formula, symmetry, system, theory, energy of formation [eV/atom]
barium yttrium titanium oxide (Ba2YTi3O8), "P4/mmm, no. 123", -, r²SCAN, -3.31
Zn7In16AlO32, P-43m, -, r2SCANh, -1.81
AgCu3Rh4(SO4)8, "C2/m, no. 12", -, HSE06, -1.13
indium niobium oxide (InNbO4), "P2/c, no. 13", -, r²SCAN, -2.52
Ca-Pd-In compound CaPd2In, "P63/mmc, no. 194", -, r²SCAN, -0.72
Ca2GaPN4, "I-4, no. 82", -, r²SCAN, -1.07
mercury bismuth arsenide (HgBiAs), "Aem2, no. 39", -, r2SCAN+rVV10, 0.00
sodium iridium oxide (Na4IrO4), "I4/m, no. 87", -, r²SCAN, -1.44
Nb3Mo3Al2, R32, -, r²SCAN, -0.26
Ca3Ni6Sb4As2, "Immm, no. 71", -, r²SCAN, -0.59
Zn4Ni5Te3O18, C2/c, -, r2SCAN+U, -1.39
niobium phosphide (NbP), "I41md, no. 109", -, PBEsol, -1.11
barium gallium selenide (Ba5Ga4Se10), "Fmm2, no. 42", -, r2SCAN+rVV10, -1.63
sodium barium chromium sulfide (NaBa17Cr12S36), "C2, no. 5", -, HSE06, -1.67
Sc-Tc-Bi compound Sc6TcBi2, "P-62m, no. 189", -, r²SCAN, -0.56
Mg15SnTe8S8, "C2, no. 5", non-spin-polarized, HSEsol, -1.19
Mg(SH)I, P63mc, -, r2SCAN+rVV10, -0.94
Ca15SnGe16O48, "Cm, no. 8", -, r2SCANh, -2.40
La2GaTe, Cmcm, -, r2SCAN+rVV10, -1.25
Ca17PbGa18Se18S27, "P3m1, no. 156", -, vdW-DF-cx, -1.28
Hf-Sn compound Hf15Sn, "P-6m2, no. 187", non-spin-polarized, r²SCAN, -0.05
Sc-Ni-Sn compound Sc2Ni2Sn, "P4/mbm, no. 127", -, PBEsol, -0.64
LuSc7Cr8Te8O48, "P-1, no. 2", -, r2SCAN+U, -2.33
samarium copper sulfide (SmCuS2), "P3m1, no. 156", -, HSE06, -1.56